Simulation summary

Q: What does r²SCAN+U give for Magnéli phase V₉O₁₇?
A: The mean Bader effective charge Q_B of V is 2.16 e and the mean Bader effective charge Q_B of O is -1.14 e.

Q: What does r²SCAN+rVV10 give for Cr₄GeTe₈ [F4̄3m]?
A: The mean Bader effective charge Q_B of Cr is 0.98 e, the mean Bader effective charge Q_B of Ge is 0.40 e and the mean Bader effective charge Q_B of Te is -0.54 e.

Task: estimate the r²SCAN result for CsLiRhF6 [P312].
Answer: mean Bader effective charge Q_B of Cs 0.96 e, mean Bader effective charge Q_B of Li 0.92 e, mean Bader effective charge Q_B of Rh 2.01 e and mean Bader effective charge Q_B of F -0.65 e

Q: What does r²SCAN+rVV10 give for BiSn₄Te₅ [I4/m]?
A: The mean Bader effective charge Q_B of Bi is 0.54 e, the mean Bader effective charge Q_B of Sn is 0.66 e and the mean Bader effective charge Q_B of Te is -0.63 e.